DFT results

SnZnS$_2$, Cu$_{\mathrm{Zn}}$ in a sheet, on 1 of 8 sublattice sites | HSE06 hybrid DFT (remark: doubtful) | E$_{vac}$ − E$_{VBM}$ 6.27 eV
ordered YSn$_{0.75}$Si$_{1.25}$ [C2] | DFT (PBEsol) | average volume per atom 22.3 Å³ per atom
ZrCuGa [Pnma] | DFT-LDA | DOS near E$_F$ (about ±0.4 eV) 0.690 states/eV per atom
Rh$_3$Te$_8$ [R$\bar{3}$], Se$_{\mathrm{Te}}$ (4-fold site), on 1 of 24 sublattice sites | AM05 | DOS near E$_F$ (about ±0.4 eV) 0.359 states/eV per atom